Computed values

## rearranged form of hydroxylated hexagonal La2O3(0001), with OH, recoil ejection of OH from the surface, 6.239 eV of recoil energy imparted along the outward normal to the entire OH moiety, attached via 2 O–La bonds with its O lying 0.76 Å beneath the topmost atom, 1.20 nm² simulation cell, 0 K, single run
r2SCAN molecular dynamics results
greatest force pulling the OH back: 1.77 eV/Å
rise of the OH at the greatest force: 0.89 Å
angle of its flight from the normal (as the OH comes clear): 11 degrees
kinetic energy of its lateral motion (as the OH comes clear): 0.07 eV
kinetic energy of its rotation and vibration (as the OH comes clear): 0.00 eV
kinetic energy of the slab (as the OH comes clear): 0.21 eV

## Bi at the [001] Σ13 (320) symmetric tilt grain boundary in fcc Cu, one segregated atom for every 0.69 nm² of boundary
RPBE results
remark: only its sign in r2SCAN was checked against measurements
Rice-Wang change in the work of separation per solute atom (negative if embrittling) (solute left where the cleavage finds it): -1.15 eV

## clean β-Si3N4(0001) surface, Si atom (bonded to 2 H and 2 N, and to N of the surface) of intact adsorbed SiH2(NEt2)2, at a coverage of 0.67/nm²
r2SCAN ΔSCF on r2SCAN+rVV10 geometries results
remark: not checked against measurements; the surface is metastable, as it has a lower form; partly dissociated, with a bond stretched by over 18%; at best metastable, as a reacted form is lower
core-level Si 2p3/2 binding-energy shift (relative to Si bonded to 2 H and 2 N in gaseous SiH2(NEt2)2): 0.64 eV
initial-state part of the Si 2p3/2 shift (relative to Si bonded to 2 H and 2 N in gaseous SiH2(NEt2)2): 1.95 eV
final-state (screening) part of the Si 2p3/2 shift (relative to Si bonded to 2 H and 2 N in gaseous SiH2(NEt2)2): -1.31 eV

## SiH3Cl(ads) → SiH2Cl(ads) + H(ads) on Mo3Si(110) (Si termination, F precoverage 17.7 nm⁻²), slab cell with a surface area of 1.35 nm²
optB88-vdW//rev-vdW-DF2 results
remark: not checked against measurements; the surface itself rearranges
reaction energy (each species adsorbed separately): 1.66 eV

## gaseous GaMe3(CO), name: carbonyltrimethylgallium
G0W0@ωB97X-D3(BJ)//ωB97X-D3(BJ) results
remark: not checked against measurements
binding energy of occupied level 2 (counted from the highest, with levels of like energy grouped): 12.7 eV
binding energy of occupied level 3 (counted from the highest, with levels of like energy grouped): 13.4 eV
binding energy of occupied level 4 (counted from the highest, with levels of like energy grouped): 13.7 eV
binding energy of occupied level 5 (counted from the highest, with levels of like energy grouped): 15.7 eV
binding energy of occupied level 6 (counted from the highest, with levels of like energy grouped): 17.6 eV
binding energy of occupied level 7 (counted from the highest, with levels of like energy grouped): 20.5 eV

## H_i close to the Si(001)–HfSiO4 boundary, 0.2 Å on the a-HfSiO4 side of interface 2, the lower (001) face of Si, +1 state bonded to 1 O, -1 state bonded to 1 Si
r2SCAN results
remark: one site in one model; its depth differs with its charge; the same calculation in HSE06 missed its lab check
transition level above valence band of Si (+1/0): 0.24 eV

## antiferrodistortive SrTiO3, substitutional Cr on the Ti site, charge state +2
r2SCAN results
remark: such values missed their lab check, which had only other elements; metastable, as the same atoms form a lower defect
initial-state Sr 3d binding-energy shift from the perfect crystal (one atom 3.3 Å from the defect's centre): 0.01 eV
initial-state Sr 3d binding-energy shift from the perfect crystal (mean over 5 atoms 3.4 Å from the defect's centre): 0.01 eV
initial-state Sr 3d binding-energy shift from the perfect crystal (mean over 2 atoms 3.5 Å from the defect's centre): -0.06 eV
initial-state Ti 2p binding-energy shift from the perfect crystal (mean over 2 atoms 3.9 Å from the defect's centre): -0.12 eV

## H_i defect in amorphous In-Ga oxide, cation ratio In:Ga = 1:5, independent structural model 4 with 180 atoms
DD-PBE0 + transition-state theory with r2SCAN prefactors results
remark: a learned potential made the glass; the activation energy is too high, to judge by measurements
log10 of the diffusivity's Arrhenius prefactor in cm²/s (charge +1, 100 to 400 °C): -1.1